| crystal | symmetry | system | functional | result |
|---|---|---|---|---|
| NbVN2 | P3m1 | +0.5% (0001) biaxial strain | PET-OMAD-S (machine-learned potential) | E(ε) − E(0) 0.917 meV per atom; average of the two in-plane principal stresses (tension taken as positive) 3.025 GPa |
| NbCoSn | F-43m | -1.5% (001) biaxial strain | PET-OMat-S+D3(BJ) (machine-learned potential) | E(ε) − E(0) 8.380 meV per atom; average of the two in-plane principal stresses (tension taken as positive) -5.333 GPa |
| GaAlNAs | P3m1 | +2.4% uniaxial strain along [11-20] | MACE-MPA-0 (machine-learned potential) | E(ε) − E(0) 2.914 meV per atom; axial stress under uniaxial loading (tensile positive) 2.429 GPa |
| CoNi4Si10 | I4/mmm | [100] axis strained uniaxially by -3% | GFN1-xTB (tight binding) | E(ε) − E(0) 1.346 meV per atom; axial stress under uniaxial loading (tensile positive) 1.191 GPa |